Calculated properties

compound  space group  functional  Te–neighbour distance averaged over the 4 closest atoms [Å]  Se–neighbour distance averaged over the 4 closest atoms [Å]
Cu2ZnGeTe3Se  Cm, No. 8  r2SCAN  2.601  2.444